When Ti5Co6Ni (Immm) ([010]–[100] shear strain: +2.25%) is calculated with MACE-MPA-0 (machine-learned potential), the strain-induced change in total energy is 1.500 meV/atom and the shear stress is 1.681 GPa. We ran PET-MAD-S 1.6 (machine-learned potential) on CaYAg2Ga4 (Amm2) (-3% axial strain in the [100] direction) and found that its strain-induced change in total energy is 6.058 meV/atom and its uniaxial stress (+ tensile, − compressive) is -3.265 GPa. When MnIrCoAl (P4/nmm) (+2.4% uniaxial strain along [001]) is calculated with rVV10, the strain-induced change in total energy is 3.183 meV/atom and the uniaxial stress (+ tensile, − compressive) is 3.240 GPa. When SrAgAl3Ga3 (P4mm) (-0.5% (100) biaxial strain) is calculated with DFT (r2SCAN), the strain-induced change in total energy is 0.363 meV/atom and the average in-plane normal stress (+ tensile, − compressive) is -0.636 GPa. We ran PET-MAD-S 1.6+D3(BJ) (machine-learned potential) on beta-gallium monosulfide ([11-20]–[1-100] shear strain: +2.25%) and found that its strain-induced change in total energy is 1.314 meV/atom and its shear stress is 0.902 GPa. We ran MACE-MPA-0 (machine-learned potential) on ZrPdAuIn (F-43m) (+1% (111) biaxial strain) and found that its strain-induced change in total energy is 2.341 meV/atom and its average in-plane normal stress (+ tensile, − compressive) is 1.972 GPa. When Nb2MoO8 (Cmm2) (-3.6% uniaxial strain along [010], other dimensions held) is calculated with PET-MAD-S 1.6 (machine-learned potential), the strain-induced change in total energy is 18.66 meV/atom and the uniaxial stress (+ tensile, − compressive) is -12.12 GPa. When AgAlSiTe4 (I-4) (+1.6% axial strain in the [001] direction) is calculated with PET-OMAD-S (machine-learned potential), the strain-induced change in total energy is 0.901 meV/atom and the uniaxial stress (+ tensile, − compressive) is 0.604 GPa. When Fe8Co3Pt2Ni3 (Amm2) (-1.6% (100) biaxial strain) is calculated with EAM (force field), the strain-induced change in total energy is 4.769 meV/atom and the average in-plane normal stress (+ tensile, − compressive) is -4.142 GPa. When Fe5Co2 (C2/m) (uniaxially strained by +3% along [010], zero transverse strain) is calculated with EAM (force field), the strain-induced change in total energy is 7.093 meV/atom and the uniaxial stress (+ tensile, − compressive) is 6.490 GPa. We ran MACE-MPA-0 (machine-learned potential) on Co2Ag3Al2 (C2/m) (-0.8% (001) biaxial strain) and found that its strain-induced change in total energy is 0.482 meV/atom and its average in-plane normal stress (+ tensile, − compressive) is -0.641 GPa. When Ca2TiSnPN3 (Pm) (+1.2% biaxial strain in the (001) plane) is calculated with DFT (r2SCAN), the strain-induced change in total energy is 2.597 meV/atom and the average in-plane normal stress (+ tensile, − compressive) is 2.403 GPa. When Sr4PdAu3 (Pmm2) (+0.75% axial strain in the [001] direction) is calculated with DFT-PBEsol, the strain-induced change in total energy is 0.219 meV/atom and the uniaxial stress (+ tensile, − compressive) is 0.380 GPa. When palladium(II) metaarsenate (PdAs2O6) (P-31m) (+0.5% (10-10) biaxial strain) is calculated with PET-MAD-S 1.6 (machine-learned potential), the strain-induced change in total energy is 0.406 meV/atom and the average in-plane normal stress (+ tensile, − compressive) is 1.194 GPa. We ran MACE-MPA-0 (machine-learned potential) on Ti2Rh4Ni2B (I4/mmm) (-1% uniaxial strain along [110]) and found that its strain-induced change in total energy is 1.028 meV/atom and its uniaxial stress (+ tensile, − compressive) is -2.529 GPa. When Ti2PtCuAl2 (P-6m2) (-2.4% uniaxial strain along [1-100]) is calculated with CHGNet 0.3.0 (machine-learned potential), the strain-induced change in total energy is 1.989 meV/atom and the uniaxial stress (+ tensile, − compressive) is -1.769 GPa. We ran MEAM (force field) on L12 CoPt3 (-1% axial strain in the [001] direction) and found that its strain-induced change in total energy is 0.633 meV/atom and its uniaxial stress (+ tensile, − compressive) is -1.395 GPa. When ordered Ga0.25Al0.75P (Pmm2) (-1.5% (100) biaxial strain) is calculated with GFN1-xTB (tight binding), the strain-induced change in total energy is 4.017 meV/atom and the average in-plane normal stress (+ tensile, − compressive) is -2.117 GPa. We ran rigid-ion Morse (force field) on kyanite (Al2SiO5) (uniaxially strained by -2.4% along [100], zero transverse strain) and found that its strain-induced change in total energy is 6.589 meV/atom and its uniaxial stress (+ tensile, − compressive) is -9.958 GPa. We ran GAM on ordered Cu2Zn0.5Hg0.5GeSSe3 (Cm) (ε_biax = +3% in the (001) plane, all other strains zero) and found that its strain-induced change in total energy is 12.81 meV/atom and its average in-plane normal stress (+ tensile, − compressive) is 2.864 GPa. When Ni5Cu (P-6m2) (-0.75% biaxial strain in the (0001) plane) is calculated with DFT-PBEsol, the strain-induced change in total energy is 1.462 meV/atom and the average in-plane normal stress (+ tensile, − compressive) is -3.285 GPa. We ran PET-OMat-S (machine-learned potential) on MgZn2O3 (I-4m2) (-1% biaxial strain in the (110) plane) and found that its strain-induced change in total energy is 0.810 meV/atom and its average in-plane normal stress (+ tensile, − compressive) is -1.100 GPa. When ScTi2Cr3 (P4/mmm) (+2.4% (001) biaxial strain) is calculated with SevenNet-l3i5 (machine-learned potential), the strain-induced change in total energy is 9.178 meV/atom and the average in-plane normal stress (+ tensile, − compressive) is 3.946 GPa. When Rh2RuAl4 (R3m) (ε_biax = +2% in the (0001) plane, all other strains zero) is calculated with r²SCAN+rVV10, the strain-induced change in total energy is 12.64 meV/atom and the average in-plane normal stress (+ tensile, − compressive) is 6.672 GPa.